Y2CuAgSe4 (Pm) | LDA | theoretical bandgap 1.3 eV
Ti2WC2 (R3m), Hf substituting for Ti (3-fold site), 1 in 14 | r2SCAN+SOC (remark: doubtful: it includes the strain energy of another functional's geometry) | energy of substitution 0.2 eV
MoAu5 (Amm2) | r2SCAN | V/N 17 Å³ per atom
L12 CrPt3 (Pm-3m) | PBEsol+DMFT | highest long-lived on-site d-electron moment in the paramagnetic (PM) phase 3.361 μB | largest instantaneous d-shell moment m_inst 3.644 μB
Mn4GaAl (Cmmm) | r2SCAN | unit-cell parameter a 3.925 Å | b-axis length 8.823 Å | lattice parameter c 3.925 Å | ρ_calc 7.731 g cm⁻³ | mean nearest-neighbour (NN) spacing 2.398 Å | minimum interatomic distance 2.342 Å
CdZnSeTe (Pm), Bi substituting for Te (next to 1 Cd and 3 Zn), 1 in 8 | HSE06 (remark: doubtful: it includes the strain energy of another functional's geometry) | energy of substitution 2.5 eV
LaPdGa2Si (Imm2), (100) facet, 8.4 Å film | PBEsol | surface energy γ 1.3 J/m^2
Ga3Al3N5P (Cm), neutral Al self-interstitial, 36-atom cell | r2SCAN | maximum host-atom displacement 1.554 Å
Cs4TeHI (I4mm), (100) facet, 8.5 Å film | HSE06 | theoretical bandgap 1.2 eV
BaCaLa2Rh (P4/mmm), neutral O interstitial, 30-atom cell | OFR2 | D(E) averaged from about 0.4 eV below to about 0.4 eV above E_F 1.024 states/eV per atom
NbW4Si10 (I4/mmm) | PBEsol | D(E) averaged from about 0.4 eV below to about 0.4 eV above E_F 0.186 states/eV per atom
ZnGa2SnN4 (Pmm2) | HSE06 | theoretical bandgap 1.1 eV
WPt9In2 (P4/mmm), Zn substituting for Pt (site 1 of 4), 2.78% Zn | LDA | D(E) averaged from about 0.4 eV below to about 0.4 eV above E_F 0.499 states/eV per atom
Y3PdCu2 (P4/mmm), (110) surface, 9.7 Å film | r2SCAN+SOC | vacuum work function 3.2 eV
Rh3Sn (Pm-3m), (111) facet, 4.5 Å film | WC | theoretical bandgap 0.0 eV
cubic SnTe | HSE06 | theoretical bandgap 0.3 eV; vs experimental value: band gap 0.3 eV (rock-salt, 0 K, direct)
Ta6Co7 mu phase | r2SCAN | D(E) averaged from about 0.4 eV below to about 0.4 eV above E_F 1.095 states/eV per atom
ScTa3Nb5 (Imm2) | HSE06 | formation energy from the elements 0.1 eV per atom
cinnabar-phase CdTe, Hg substituting for Cd, 1 in 12 | HSE06 (remark: doubtful: it includes the strain energy of another functional's geometry) | energy of substitution 0.6 eV
wurtzite-stannite Cu2MnGeS4, neutral Cu on the Ge site, 32-atom cell | r2SCAN | net spin magnetisation per cell 17 μB | largest atomic spin magnetic moment 4.196 μB
AgInBi (F-43m) | r2SCAN+SOC | formation energy from the elements 0.1 eV per atom
NbW2Mo, slab cut parallel to the (010) plane, about 9 Å thick (on the ordered crystal's own axes), with Ta for the outermost Mo | PBEsol | D(E) averaged from about 0.2 eV below to about 0.2 eV above E_F 0.721 states/eV per atom
rutile WO2 | r2SCAN | unit-cell parameter a 4.981 Å | lattice parameter c 2.681 Å | ρ_calc 10.77 g cm⁻³ | mean nearest-neighbour (NN) spacing 1.971 Å | mean nearest-neighbour (NN) distance of tungsten for a coordination number of 6 2.024 Å; vs experimental value: WO2 (monoclinic, P21/c): density 10.8 g/cm³ (298 K)
LaPbO2Cl (P21/m), (001) facet, 15.8 Å film | mTASK | conduction band minimum below the vacuum level 0.5 eV
IrNi7 (Fm-3m), In substituting for Ir, 1 in 4 | rev-vdW-DF2 (remark: doubtful) | net spin magnetisation per cell 18.16 μB
BaCaMn4Bi4 (Pm) | HSE06 (remark: not the ground state; doubtful: it relaxed to a cell whose proportions differ from the given one's by over 8%) | V/N 30 Å³ per atom
HfZrCoSi2 (C2/m), (010) facet, 3.8 Å film | BEEF-vdW | vacuum work function 4.5 eV
Yb2Ni4As3P (Amm2) | GAM | V/N 15 Å³ per atom
Co2Pt2Ni5 (C2/m) | PBEsol | net spin moment 0.8 μB/atom
Ag2MnAlS4 (I-4), neutral Ag monovacancy (site 2 of 2), 32-atom cell | HSE03 | net spin magnetisation per cell 15 μB | largest atomic spin magnetic moment 4.147 μB
pyrite-type SnO2 (Pa-3) | WC | theoretical bandgap 0.9 eV; vs experimental value: SnO2 (P42/mnm): band gap 3.6 eV (bulk)
CaNiGa2 (Cmcm), (110) facet, 11.2 Å film | HSE06 | D(E) averaged from about 0.2 eV below to about 0.2 eV above E_F 0.401 states/eV per atom